ZrTa2Nb3N6 in Amm2, O substituting for N (next to 3 Nb, 2 Ta and 1 Zr), 16.7% O by PBE => density of states within about 0.4 eV of the Fermi level 0.233 states/eV per atom
Ba-I by PBEsol => density of states within about 0.4 eV of the Fermi level 1.384 states/eV per atom
Ge3C in R3m, Al substituting for Ge (next to 3 C), 1 in 21 by LDA => density of states within about 0.4 eV of the Fermi level 0.135 states/eV per atom
InGaNSb in R3m, neutral gallium on the indium site (Ga_{In}), 28-atom cell by PBEsol => density of states within about 0.4 eV of the Fermi level 0.250 states/eV per atom
hexagonal close-packed Ca by r2SCAN (remark: doubtful) => density of states within about 0.4 eV of the Fermi level 1.189 states/eV per atom
Sc6CdIn in P-6m2, Hg substituting for In, 1 in 6 by PBEsol (remark: doubtful) => density of states within about 0.4 eV of the Fermi level 1.350 states/eV per atom
AuBe5-type ZrNi5 by PBEsol (remark: doubtful) => density of states within about 0.4 eV of the Fermi level 1.163 states/eV per atom, spin polarisation near the Fermi level -13.36 %
Hf4CN3 in R-3m by LDA => density of states within about 0.4 eV of the Fermi level 0.244 states/eV per atom
HfZrNbN3 in C2, carbon incorporated on the nitrogen sublattice (C_{N}) (site 1 of 3), 1 in 15 by PBEsol => density of states within about 0.4 eV of the Fermi level 0.352 states/eV per atom
bcc Nb by PBE => density of states within about 0.4 eV of the Fermi level 1.388 states/eV per atom
CoNiSi4 in R-3m, In substituting for Si (10-fold site), 1 in 16 by RPBE => density of states within about 0.4 eV of the Fermi level 0.251 states/eV per atom
Pb3C2Ge in P3m1, B substituting for C (site 2 of 2), 12.5% B by PBE => density of states within about 0.4 eV of the Fermi level 0.229 states/eV per atom